DFT results

crystal & symmetry & system & theory & result \\
\hline
barium bismuth tantalum oxide Ba2BiTaO6 & #12 & (10-1) facet & r²SCAN & surface energy σ 0.73 J/m2 \\
MgAs2O6 & #136 & - & r2SCAN+rVV10 & net magnetic moment μ 0.00 μB per atom \\
iridium silicide Ir16Si9 & #225 & - & PBEsol & net magnetic moment μ 0.00 μB per atom \\
calcium neodymium germanide Ca3Nd2Ge5 & #63 & - & a learned potential, on a structure that the potential relaxed and DFT didn't & volume after relaxation with a machine-learning interatomic potential instead of DFT 24.38 Å³/atom; ΔEf with both energy and relaxation from an ML potential instead of DFT -0.745 eV atom⁻¹; energy relative to competing phases from a machine-learning potential, on a geometry optimized with the potential but not with DFT 24 meV per atom \\